Computed values

1. Hf3ZrC4 [P4/mmm], (110) surface, 9.2 Å film: PBEsol E_surf 1.96 J m⁻²
2. RbKLiAs [P21/m]: r2SCAN atomic volume 31.9 A^3/atom
3. orthorhombic PtSi [Pnma]: GAM electronic DOS in a window of about ±0.4 eV centered on the Fermi energy 0.241 states/eV per atom
4. W2SeTe3 [Cm], isolated sheet, 1L: r2SCAN+rVV10 theoretical minimum direct energy gap 1.277 eV
5. GaAl2C [P63/mmc], Si at the Ga position, Si doping level: 25%: WC electronic DOS in a window of about ±0.4 eV centered on the Fermi energy 0.234 states/eV per atom
6. SrAg2Al3 [P6/mmm], neutral Al-site vacancy, 36-atom host supercell, chemical potentials taken from the elemental phases: WC (remark: doubtful: it includes the strain energy of another functional's geometry) defect formation enthalpy ΔHf 1.44 eV
7. Hf2TiS5Se [Cm], isolated sheet, 1L: rVV10 formation energy -1.45 eV per atom
8. ZrTiB4 [P6/mmm]: r2SCAN electronic DOS in a window of about ±0.4 eV centered on the Fermi energy 0.123 states/eV per atom